First-principles data

Ca2Pd9B5 in No. 156; r2SCAN meta-GGA; formation energy -0.4 eV per atom
cubic Li3N; HSE06 hybrid DFT; formation energy -0.2 eV per atom [experiment: Li3N (P6/mmm): formation enthalpy = -164 kJ/mol]
BaZrBi in No. 139; r2SCAN meta-GGA; formation energy -0.6 eV per atom
Mn2Be17 in P-6m2; r2SCAN meta-GGA; formation energy 0.0 eV per atom